compound & space group & case & method & result \\
\hline
Ba$_{4}$SbTe$_{2}$Br & I4/mmm, No. 139 & - & HSE & unit-cell edge length a 6.984 Å; unit-cell parameter c 14.13 Å; crystal density 4.850 g/cm3; mean distance to the closest neighbouring atom 3.451 Å \\
CoPd & Pmma, No. 51 & -3% (001) biaxial strain & GGA-PBEsol & unit-cell edge length a 4.096 Å; cell parameter along the b axis 2.557 Å; unit-cell parameter c 4.694 Å; crystal density 11.17 g/cm3; mean distance to the closest neighbouring atom 2.520 Å; minimum first-shell distance around Co 2.486 Å \\